First-principles data

Formula & Case & Functional & Remark & Distance from adsorbate Cl to the bonded surface Ge atom [angstrom] & H-to-acceptor distance in the hydrogen bond received from oxygen [angstrom] & Perpendicular height above the outermost heavy atom of the adsorbate-free substrate [angstrom] \\
\hline
(OH + H)/Ge(100)-(2×1) (one pair per dimer, all OH on one side of the row) & Cl atom (bonded to Ge of the surface; accepting an H bond from O) of reacted ZrCl4 (split into Cl3HOZr (with OH from the slab, on O) and Cl (on Ge)), coverage 0.78 per nm² & r2SCAN+rVV10 & other products may be lower & 2.21 & 2.24 & 0.4 \\